Mg2Ge4S3Se3 (Cm) by HSE => calculated lowest direct band-gap energy E$_{dir}$ 1.158 eV